First-principles data

Within DFT (PBEsol), the point defect Va_Hf^{0} (site 2 of 2) in Hf3YN4 in P6_3/mmc, hexagonal (48-atom cell) is found to have a density of states within about 0.4 eV of the Fermi energy of 0.247 states/eV per atom. GaPdLa in P-6m2, hexagonal was studied in hybrid DFT (HSE06), where its density of states within about 0.4 eV of the Fermi energy equals 0.629 states/eV per atom, its polycrystalline shear modulus in the Voigt-Reuss-Hill approximation equals 13.02 GPa, its VRH-averaged elastic modulus E equals 36.95 GPa, its elastic tensor component C11 equals 114.2 GPa, its elastic tensor component C12 equals 100.1 GPa and its elastic tensor component C13 equals 57.00 GPa. A neutral Fe-on-Si antisite in LaMnFeSi2 in I-4m2 (25-atom cell) was studied in DFT (r2SCAN), where its density of states within about 0.4 eV of the Fermi energy equals 0.696 states/eV per atom, its spin polarization near the Fermi level equals -29.91 %, its total spin magnetic moment of the cell equals 31.86 μB and its maximum local spin moment equals 3.514 μB. Within SOGGA, the point defect Va_As^{0} in NpAsSe in P4/nmm, tetragonal (24-atom cell) is found to have a density of states within about 0.4 eV of the Fermi energy of 1.993 states/eV per atom, a spin polarization near the Fermi level of 90.28 % and a maximum local spin moment of 3.649 μB.